tetragonal RbMg2Mn2As3 (space group P4mm)
functional: DFT-r2SCAN
formation enthalpy: -0.68 eV atom⁻¹